Calculated properties

| Crystal | Symmetry | Case | Theory | Remark | Result |
|---|---|---|---|---|---|
| In3GaP2Sb2 | Pm | Cd substituting for In (site 1 of 3), 1 in 12 | DFT-HSE06 | - | density of states within about 0.4 eV of the Fermi level 0.115 states/eV per atom |
| C4 Hf5 N2 Zr1 | #156 | neutral carbon vacancy (site 3 of 4), 48 atoms/cell | DFT-HSE06 | - | density of states within about 0.4 eV of the Fermi level 0.172 states/eV per atom |
| HfPt4Se10 | P-3m1 | - | r²SCAN+D3(BJ) | - | density of states within about 0.4 eV of the Fermi level 0.161 states/eV per atom |
| bismuth selenide Bi₅Se₈ | #216 | - | r²SCAN+rVV10 | doubtful: the average over energy may be far from the value at the Fermi level itself, and can even change the other way | density of states within about 0.4 eV of the Fermi level 0.361 states/eV per atom |
| Ru₅CuAl₆ intermetallic | #12 | silicon incorporated on the aluminum sublattice (next to 6 Al, 2 Cu and 6 Ru), 1 out of 12 | r²SCAN-L | - | density of states within about 0.4 eV of the Fermi level 0.415 states/eV per atom |
| nickel zinc nitride Ni₆Zn₂N | #123 | - | r²SCAN+SOC | - | density of states within about 0.4 eV of the Fermi level 0.719 states/eV per atom |
| dhcp Al | - | neutral vacancy (site 1 of 2), 36 atoms/cell | DFT-PBEsol | - | density of states within about 0.4 eV of the Fermi level 0.384 states/eV per atom |
| scandium copper zinc silicide Sc₃CuZn₃Si₂ | #157 | tin incorporated on the silicon sublattice, 1 out of 6 | r²SCAN+rVV10+SOC | - | density of states within about 0.4 eV of the Fermi level 0.291 states/eV per atom |
| WIr₂Rh intermetallic | #38 | neutral iridium vacancy (site 3 of 3), 32 atoms/cell | DFT-HSE06 | - | density of states within about 0.4 eV of the Fermi level 0.460 states/eV per atom |
| As2 Cu9 S12 Sb1 | #121 | - | DFT-HSE06 | - | density of states within about 0.4 eV of the Fermi level 0.005 states/eV per atom |
| indium tin selenide In₃Sn₃Se₈ | #166 | - | DFT-r2SCAN | - | density of states within about 0.4 eV of the Fermi level 0.377 states/eV per atom |
| lanthanum manganese zinc nitride La₂MnZnN | #123 | neutral zinc on the lanthanum site, 30 atoms/cell | DFT (LDA) | - | density of states within about 0.4 eV of the Fermi level 0.706 states/eV per atom; net spin moment of the cell 0.001 μB; largest spin moment on one atom 3.306 μB |
| NbPd₁₄Al intermetallic | #123 | - | DFT-PBEsol | - | density of states within about 0.4 eV of the Fermi level 0.989 states/eV per atom |
| Ir₂Ga intermetallic | #10 | - | DFT-r2SCAN | - | density of states within about 0.4 eV of the Fermi level 0.521 states/eV per atom |
| CaB2NbO6 | R-3 | - | optB86b-vdW | - | density of states within about 0.4 eV of the Fermi level 0.699 states/eV per atom |
| tantalum niobium carbide Ta₃NbC | #2 | neutral tantalum vacancy (site 2 of 3), 30 atoms/cell | DFT-HSE06 | - | density of states within about 0.4 eV of the Fermi level 0.576 states/eV per atom |
| NbSnS3Se | P3m1 | N substituting for S (site 6 of 6), 1 in 18 | r²SCAN+D3(BJ) | - | density of states within about 0.4 eV of the Fermi level 0.334 states/eV per atom |
| Ca2Zn2Bi3 | P-1 | neutral Bi vacancy (next to 3 Ca and 4 Zn), 28-atom cell | r²SCAN+rVV10 | - | density of states within about 0.4 eV of the Fermi level 0.247 states/eV per atom |
| zirconium nitride Zr₆N | #12 | - | r²SCAN+SOC | - | density of states within about 0.4 eV of the Fermi level 0.818 states/eV per atom |
| CrPd₄Au₄ intermetallic | #139 | neutral boron interstitial, 27 atoms/cell | DFT-r2SCAN | not the ground state | density of states within about 0.4 eV of the Fermi level 0.522 states/eV per atom; spin polarisation near the Fermi level 34.37 %; largest spin moment on one atom 3.581 μB |
| scandium zirconium selenide ScZr₄Se₈ | #166 | neutral selenium vacancy (3-fold site), 26 atoms/cell | HSEsol | - | density of states within about 0.4 eV of the Fermi level 0.411 states/eV per atom |
| NbMnPt₁₄ intermetallic | #123 | neutral platinum vacancy (site 5 of 5), 32 atoms/cell | HISS | - | density of states within about 0.4 eV of the Fermi level 0.528 states/eV per atom; spin polarisation near the Fermi level -18.05 %; largest spin moment on one atom 4.457 μB |
| Sc8PdCu2 | C2/m | Ag substituting for Cu, 25% Ag | DFT-r2SCAN | - | density of states within about 0.4 eV of the Fermi level 0.877 states/eV per atom |
| calcium palladium silver antimonide Ca₂Pd₃AgSb₄ | #115 | neutral antimony vacancy (site 1 of 3), 30 atoms/cell | r²SCAN+SOC | - | density of states within about 0.4 eV of the Fermi level 0.413 states/eV per atom |
| zirconium bismuth oxide Zr₂BiO₂ | #139 | - | rSCAN | - | density of states within about 0.4 eV of the Fermi level 0.296 states/eV per atom |
| C2 Hf4 N5 Ti3 | #160 | - | rev-vdW-DF2 | - | density of states within about 0.4 eV of the Fermi level 0.306 states/eV per atom |
| Ti₅Ga₁₁ intermetallic | #99 | - | DFT-HSE06 | - | density of states within about 0.4 eV of the Fermi level 0.274 states/eV per atom |
| rhodium phosphide RhP₃ | #204 | neutral phosphorus on the rhodium site, 32 atoms/cell | DFT-HSE06 | - | density of states within about 0.4 eV of the Fermi level 0.092 states/eV per atom |
| magnesium copper tin sulfide MgCuSnS₄ | #74 | zinc incorporated on the magnesium sublattice, 1 out of 4 | HSE12 | - | density of states within about 0.4 eV of the Fermi level 0.502 states/eV per atom |
| strontium platinum palladium silicide Sr₂Pt₃PdSi₄ | #115 | neutral palladium on the silicon site (site 1 of 3), 30 atoms/cell | DFT-HSE06 | - | density of states within about 0.4 eV of the Fermi level 0.413 states/eV per atom |
| strontium copper germanide Sr₃Cu₂Ge₃ | #63 | - | DFT-HSE06 | - | density of states within about 0.4 eV of the Fermi level 0.405 states/eV per atom |
| B1 Hf4 N2 | #63 | neutral hafnium vacancy (next to 2 B and 3 N), 42 atoms/cell | optPBE-vdW | - | density of states within about 0.4 eV of the Fermi level 0.428 states/eV per atom |